DFT results

Crystal & Symmetry & System & Theory & Remark & Result \\
\hline
kesterite Ag₂ZnSnTe₄ & - & - & r2SCAN with spin–orbit coupling & The undoped crystal's own electrons and holes change the coefficient by 10 μV/K or more up to 10¹⁹ per cm³ at 600 K and up to 10¹⁹ at 900 K, and the second set's often at heavier doping and lower temperature too. Those values, of which some even have their sign reversed, hang on the gap, and on giving electrons and holes the same relaxation time. r2SCAN usually makes a gap too narrow. HSE06 gives these bands a gap of 0.69 eV & intrinsic Seebeck coefficient at 300 K with DOS scattering -458 μV/K; intrinsic Seebeck coefficient at 600 K with DOS scattering -233 μV/K; intrinsic Seebeck coefficient at 900 K with DOS scattering -156 μV/K \\
LaYO₂Te & I4mm & temperature: 300 K & r2SCAN & - & upper cut-off frequency enclosing 50% of the integrated spectral thermal conductivity κ(ω) for 100 nm grains 85 cm⁻¹; upper cut-off frequency enclosing 90% of the integrated spectral thermal conductivity κ(ω) for 100 nm grains 387 cm⁻¹ \\
stannite Cu₂ZnSiSe₄ & - & - & r2SCAN & - & ordinary refractive index 2.868; refractive index for polarisation parallel to the c-axis 2.963 \\
CsAuTe & Pmma & temperature: 300 K & r2SCAN+rVV10 & - & frequency below which phonons contribute 50% of κ_L 22 cm⁻¹; frequency below which phonons contribute 90% of κ_L 126 cm⁻¹ \\
rock salt MgTe & - & - & r2SCAN+rVV10 & - & Mg-projected mean phonon frequency 175 cm⁻¹; Te-projected mean phonon frequency 90 cm⁻¹ \\
Ba₃Si₂B₆O₁₆ & P1̄ & electron transport & HSE06 with spin–orbit coupling & - & peak relaxation-time-normalized power factor at 300 K 3.1 ×10¹⁰ W/(m K² s); peak relaxation-time-normalized power factor at 600 K 7.4 ×10¹⁰ W/(m K² s); peak relaxation-time-normalized power factor at 900 K 11 ×10¹⁰ W/(m K² s) \\
BaSr(CO₃)₂ & C2/c & - & r2SCAN & - & specific heat at constant volume at 298 K 0.476 J/g·K \\
Hg₃BeS₄ & I4̄2m & - & r2SCAN & - & hole Fröhlich polaron binding energy 32 meV; Fröhlich polaron binding energy E_p (electron) 15 meV \\